* Sr-Pt-Ni compound Sr6PtNi (P-31c), Pd on the Pt site, 1 out of 4: r2SCAN+rVV10 substitution energy 0.79 eV
* Ba3In2P4 (barium indium phosphide) (C2/c), Ga on the In site, 1 out of 8: GGA-PBEsol substitution energy -0.16 eV
* RbAu2AsS4 (I222), (100) face, t_film = 9.3 Å: HISS (remark: doubtful: it includes the strain energy of another functional's geometry) surface energy σ 0.26 J/m2
* Sn2Te3 (tin telluride) (R-3m), ultrathin sheet, 1L nanosheet: MS1 (remark: doubtful) DOS within ~0.2 eV of E_F 0.491 states/eV per atom